Computed values

Σ3 (112)[1-10] symmetric tilt grain boundary (coherent twin) in bcc Ta; PBEsol + Landauer transport (remark: the same calculation in r2SCAN missed its lab check); specific resistance 0.346 fΩ m²; mean electron reflection probability 38.0 %; Landauer conductance per area 1.100 ×10¹⁵ S/m²
Cu-Cu contact between fcc (001) faces with interfacial O at 15.6 at/nm², sequence from the lowest layer up, close-packed atomic rows parallel to each other; LDA + Landauer transport (remark: the same calculation in r2SCAN missed its lab check on sharp joins of pure metals; an idealized interface; its magnetic state is unsure; a lower structure may exist); specific resistance 3.28 fΩ m²; mean electron reflection probability 78.5 %; Landauer conductance per area 0.2397 ×10¹⁵ S/m²
interface between Al- and Al₂-terminated θ-CuAl₂(110) slabs with 14.7 interfacial O atoms per nm², sequence from the lowest layer up, close-packed atomic rows parallel to each other; PBEsol + Landauer transport (remark: the same calculation in r2SCAN missed its lab check on sharp joins of pure metals; an idealized interface; may not be converged; a lower structure may exist); specific resistance 12.4 fΩ m²; mean electron reflection probability 92.0 %; Landauer conductance per area 0.07394 ×10¹⁵ S/m²
Σ7 (321)[-111] symmetric tilt grain boundary in CsCl-type RhAl; LAK + Landauer transport (remark: the same calculation in r2SCAN missed its lab check on pure metals' clean boundaries); specific resistance 3.33 fΩ m²; mean electron reflection probability 57.8 %; Landauer conductance per area 0.1733 ×10¹⁵ S/m²
asymmetric 48.2° grain boundary (5 -7 1)/(-1 -1 1) (Σ15) in fluorite NiSi2; r2SCAN + Landauer transport (remark: this method missed its lab check on pure metals' clean boundaries; a form of nearly equal energy has another resistance); specific resistance 3.97 fΩ m²; mean electron reflection probability (incident from the (5 -7 1) grain) 68.0 %; mean electron reflection probability (incident from the (-1 -1 1) grain) 69.7 %; Landauer conductance per area 0.1733 ×10¹⁵ S/m²
asymmetric 76° grain boundary (-1 -5 2)/(-1 1 0) in C49 ZrSi2; PBEsol + Landauer transport (remark: the same calculation in r2SCAN missed its lab check on pure metals' clean boundaries); specific resistance 4.54 fΩ m²; mean electron reflection probability (incident from the (-1 -5 2) grain) 61.4 %; mean electron reflection probability (incident from the (-1 1 0) grain) 59.2 %; Landauer conductance per area 0.1328 ×10¹⁵ S/m²
Rh-Rh contact between fcc (111) faces with interfacial H at 7.1 at/nm², stack order bottom → top, close-packed atomic rows parallel, both electrodes aligned; PBEsol + Landauer transport (remark: the same calculation in r2SCAN missed its lab check on sharp joins of pure metals; an idealized interface); specific resistance 0.0502 fΩ m²; mean electron reflection probability 9.96 %; Landauer conductance per area 1.982 ×10¹⁵ S/m²
Si-terminated fluorite CoSi₂(111)/F/Si-terminated fluorite CoSi₂(111) junction with 3.3 F atoms/nm², stack order bottom → top, close-packed atomic rows parallel, both electrodes aligned; PBEsol + Landauer transport (remark: the same calculation in r2SCAN missed its lab check on sharp joins of pure metals; an idealized interface; may not be converged); specific resistance 1.23 fΩ m²; mean electron reflection probability 50.7 %; Landauer conductance per area 0.4125 ×10¹⁵ S/m²
the Σ83 (119)[1-10] symmetric tilt grain boundary in fcc Ir; r2SCAN + Landauer transport (remark: this method missed its lab check); specific resistance 0.576 fΩ m²; mean electron reflection probability 53.9 %; Landauer conductance per area 0.9348 ×10¹⁵ S/m²
B20 CoSi(001) / 7 atomic planes of Ta-terminated rock-salt TaN(111) / B20 CoSi(001) junction, layers given from bottom to top, coincidence supercell of 5:12:5 surface cells, strain ≤ 2.7%, close-packed directions rotated by 7° then 7° from one crystal to the next; LDA + Landauer transport (remark: the same calculation in r2SCAN missed its lab check on sharp joins of pure metals; an idealized interface; may not be converged; sensitive to the cell, as the crystal has few channels; its magnetic state is unsure); specific resistance 30.1 fΩ m²; mean electron reflection probability 71.2 %; Landauer conductance per area 0.02368 ×10¹⁵ S/m²
6.9 N/nm² at the interface of two hcp Ru(10-10) crystals, sequence from the lowest layer up, close-packed atomic rows parallel to each other; LAK + Landauer transport (remark: the same calculation in r2SCAN missed its lab check on sharp joins of pure metals; an idealized interface); specific resistance 0.729 fΩ m²; mean electron reflection probability 50.8 %; Landauer conductance per area 0.6971 ×10¹⁵ S/m²
junction of two bcc Mo(110) electrodes separated by N at 7.1 atoms per nm², sequence from the lowest layer up, close-packed atomic rows parallel to each other; LAK + Landauer transport (remark: the same calculation in r2SCAN missed its lab check on sharp joins of pure metals; an idealized interface); specific resistance 0.941 fΩ m²; mean electron reflection probability 51.2 %; Landauer conductance per area 0.5446 ×10¹⁵ S/m²
the MnP-type NiSi(010) / 4 atomic planes of rock-salt TiN(001) / MnP-type NiSi(010) junction, listed from the bottom up, matched at 5:16:5 surface cells, strained by up to 3%, each crystal's close-packed rows turned from the last one's by 3° then 3°; r2SCAN + Landauer transport (remark: this method missed its lab check on sharp joins of pure metals; an idealized interface; a lower structure may exist); specific resistance 3.86 fΩ m²; mean electron reflection probability 68.6 %; Landauer conductance per area 0.1778 ×10¹⁵ S/m²
junction of two bcc W(110) electrodes separated by Cl at 12.3 atoms per nm², sequence from the lowest layer up, close-packed atomic rows parallel to each other; r2SCAN + Landauer transport (remark: this method missed its lab check on sharp joins of pure metals; an idealized interface; a lower structure may exist); specific resistance 119 fΩ m²; mean electron reflection probability 99.0 %; Landauer conductance per area 0.008332 ×10¹⁵ S/m²
Ru/Mo interface with (0001)_hcp ∥ (110)_bcc, stacking from bottom to top, 15:14 coincidence cell, strain ≤ 1.4%, close-packed rows rotated by 11° from one crystal to the next; LAK + Landauer transport (remark: the same calculation in r2SCAN missed its lab check; an idealized interface); specific resistance 0.862 fΩ m²; mean electron reflection probability (incident from the lower Ru) 62.7 %; mean electron reflection probability (incident from the upper Mo) 45.1 %; Landauer conductance per area 0.6253 ×10¹⁵ S/m²
interface between hcp Ru(0001) and fcc Ir(111), mean of 3 small samples, listed from the bottom up, strained by up to 0.3%, close-packed rows parallel, with about 25% of the atoms exchanged at random between the two interfacial planes; r2SCAN + Landauer transport (remark: this method missed its lab check on sharp joins of pure metals; the mixing is imposed, and needn't be stable); specific resistance 0.310 fΩ m²
fcc Cu(111) / about 10 Å of melt-quenched Ta / fcc Cu(111) junction, lowest-energy of 3 small models, layers bottom-up, close-packed directions parallel, leads aligned; PBEsol + Landauer transport (remark: the same calculation in r2SCAN missed its lab check on sharp joins of pure metals; a learned potential made the glass; the film is partly ordered); specific resistance 2.09 fΩ m²; mean electron reflection probability 70.0 %; Landauer conductance per area 0.3342 ×10¹⁵ S/m²
D022 Al3Nb(112) / 7 atomic planes of N-terminated rock-salt TiN(111) / D022 Al3Nb(112) junction, lowest layer named first, shared in-plane supercell holding 3:10:3 surface cells, peak strain 3.1%, angle between close-packed rows across the lower interface 28°, across the upper 28°, metal on both sides oriented alike; PBEsol + Landauer transport (remark: the same calculation in r2SCAN missed its lab check on sharp joins of pure metals; an idealized interface; sensitive to the cell, as the crystal has few channels; a lower structure may exist); specific resistance 20.7 fΩ m²; mean electron reflection probability 69.5 %; Landauer conductance per area 0.03350 ×10¹⁵ S/m²
59-degree asymmetric boundary joining the (-3 1 7) and (0 0 -1) faces of two MnP-type NiSi grains; PBEsol + Landauer transport (remark: the same calculation in r2SCAN missed its lab check on pure metals' clean boundaries; a lower structure may exist; may not be converged); specific resistance 2.78 fΩ m²; mean electron reflection probability (incident from the (-3 1 7) grain) 62.3 %; mean electron reflection probability (incident from the (0 0 -1) grain) 57.8 %; Landauer conductance per area 0.2158 ×10¹⁵ S/m²
fcc Cu(111) / D022 Al3Nb(112) junction, stacking from bottom to top, 15:3 coincidence cell, strain ≤ 2.1%, close-packed rows rotated by 11° from one crystal to the next; r2SCAN + Landauer transport (remark: this method missed its lab check on sharp joins of pure metals; an idealized interface; sensitive to the cell, as the crystal has few channels); specific resistance 7.10 fΩ m²; mean electron reflection probability (incident from the lower Cu) 92.9 %; mean electron reflection probability (incident from the upper Al3Nb) 20.0 %; Landauer conductance per area 0.07942 ×10¹⁵ S/m²
the CsCl-type NiAl(110) / about 10 Å of melt-quenched W2N / CsCl-type NiAl(110) junction, the lowest in energy of 3 small samples, listed from the bottom up, close-packed rows parallel; LAK + Landauer transport (remark: the same calculation in r2SCAN missed its lab check on sharp joins of pure metals; a learned potential made the glass; the film has reacted with the leads); specific resistance 3.06 fΩ m²; mean electron reflection probability 75.8 %; Landauer conductance per area 0.2475 ×10¹⁵ S/m²
Σ25 (534)[11-2] symmetric tilt grain boundary in fcc Al; PBEsol + Landauer transport (remark: the same calculation in r2SCAN missed its lab check); specific resistance 0.323 fΩ m²; mean electron reflection probability 32.2 %; Landauer conductance per area 0.9975 ×10¹⁵ S/m²
CsCl-type RhAl(110) / 4 atomic planes of hcp Ru(0001) / CsCl-type RhAl(110) junction, from bottom to top, 5:10:5 cell coincidence, strain no more than 3.3%, close-packed rows aligned; r2SCAN + Landauer transport (remark: this method missed its lab check on sharp joins of pure metals; an idealized interface); specific resistance 3.98 fΩ m²; mean electron reflection probability 61.6 %; Landauer conductance per area 0.1550 ×10¹⁵ S/m²
asymmetric 81° grain boundary (5 -2 2)/(-9 5 -6) in L10 TiAl; r2SCAN + Landauer transport (remark: this method missed its lab check on pure metals' clean boundaries; without spin, though a magnetic state lies lower); specific resistance 1.54 fΩ m²; mean electron reflection probability (incident from the (5 -2 2) grain) 56.9 %; mean electron reflection probability (incident from the (-9 5 -6) grain) 56.7 %; Landauer conductance per area 0.3696 ×10¹⁵ S/m²